Computed values

Compound; Space group; Theory; Remark; Magnetic moment [μB per atom]
tetragonal Ag2ZnO2; I4/mmm; HSEsol; -; 0.00
SnSe; P41212; r2SCAN+rVV10; -; 0.00
ScAl19N18; P3m1; r²SCAN; -; 0.00
cubic Cd4In6Sb12Te; I-43m; r²SCAN; -; 0.00
trigonal CsTiWO4(AsO4); P3; r²SCAN; -; 0.00
monoclinic SrCdTaN3; Cc; HSE; -; 0.00
C40 NbSi2; -; r²SCAN; -; 0.00
trigonal KHg2NbMo2Te3Se3; P31m; r2SCAN+rVV10; -; 0.00
orthorhombic CdIn2GeN4; Pnma; r²SCAN; -; 0.00
KCuRh2O4; P-3m1; r2SCAN+U; -; 0.00
tetragonal CuCd2AlTe4; I-42m; r2SCAN+rVV10; -; 0.00
hexagonal Mg2Ni3Ge; P63/mmc; r2SCAN+rVV10; -; 0.00
tetragonal La3AlO5; P4/mmm; r²SCAN; -; 0.00
monoclinic NaGaSi7P2; P21/m; HSE; -; 0.00
tetragonal LuS2; P4/nmm; vdW-DF3-opt2; -; 0.00
Co4Cr2O9; Pbcn; r²SCAN; -; 0.00
monoclinic TlCoAsO4; P21; r2SCAN+U; the magnetic order is undecided; 0.00
hexagonal LiPdAs; P63/mmc; r²SCAN; -; 0.00
pyrite FeS2; -; r²SCAN; -; 0.00
TaNi2Te2; Pnma; r²SCAN; -; 0.00
orthorhombic BaAl2Si2; Pnma; r2SCAN+rVV10; -; 0.00
MgP4; C2/c; r2SCAN+rVV10; -; 0.00
SnN2; P-6m2; r²SCAN; -; 0.00
Bi2Mg4O9; P-3c1; r²SCAN; -; 0.00
monoclinic KV3Mo2O14; Cm; r²SCAN; -; 0.00
triclinic HgIn2Te3Se; P1; r2SCAN+rVV10; -; 0.00
Na2BaS2; P-3m1; HSE; -; 0.00
monoclinic BS; C2/m; r²SCAN; -; 0.00
Ag6NiGe2O6; P-31m; r²SCAN; the magnetic order is undecided; 0.13
Cu3Sc7Ge4W12S42; P1; r²SCAN; -; 0.00
rhombohedral Bi2Te2Se; R-3m; HSE06+D3; -; 0.00
half-Heusler ScRhTe; -; r2SCAN+rVV10; -; 0.00